First-principles data

Task: estimate the PBEsol, with HSE06's band energies result for Ga<sub>2</sub>ZnSiSb<sub>4</sub> (I-42m, No. 121) (carriers: both).
Answer: hole transport relaxation time τ<sub>h</sub> 210 fs, magnitude of the Seebeck coefficient at a hole concentration of 10¹⁸ cm⁻³ in that model 330 μV K⁻¹, acoustic-phonon contribution to the hole resistivity, to the nearest 5% 25 % and HSE06 valence-band density-of-states mass 0.30 mₑ

Task: estimate the PBEsol, with HSE06's band energies result for 2H-SiC (P63mc) (carriers: both).
Answer: hole transport relaxation time τ<sub>h</sub> 94 fs, magnitude of the Seebeck coefficient at a hole concentration of 10¹⁸ cm⁻³ in that model 520 μV K⁻¹, acoustic-phonon contribution to the hole resistivity, to the nearest 5% 50 %, HSE06 valence-band density-of-states mass 1.66 mₑ and ambipolar mobility μ<sub>a</sub> 259 cm²/Vs

Q: What does PBEsol, with HSE06's band energies give for tetragonal PtS?
A: The hole transport relaxation time τ<sub>h</sub> is 130 fs, the c-axis hole mobility (tetragonal, trigonal or hexagonal crystal) is 270 cm²/Vs, the hole mobility along the highest-mobility axis (full matrix elements) is 440 cm²/Vs, the magnitude of the Seebeck coefficient at a hole concentration of 10¹⁸ cm⁻³ in that model is 440 μV K⁻¹, the HSE06 valence-band density-of-states mass is 0.76 mₑ and the in-plane (basal) mobility of electrons in a uniaxial crystal is 240 cm²/Vs.

Q: What does PBEsol, with HSE06's band energies give for Ba2Sn4Te5S (P-3m1) (carriers: both)?
A: The hole transport relaxation time τ<sub>h</sub> is 28 fs, the magnitude of the Seebeck coefficient at a hole concentration of 10¹⁸ cm⁻³ in that model is 310 μV K⁻¹, the acoustic-phonon contribution to the hole resistivity, to the nearest 5% is 0.00 %, the HSE06 valence-band density-of-states mass is 0.23 mₑ and the ambipolar mobility μ<sub>a</sub> is 250 cm²/Vs.